Crystal & Symmetry & Functional & Calculated minimum direct energy gap [eV] \\
\hline
Ga$_2$O$_5$Si & #58 & HSE06@PBE & 4.967 \\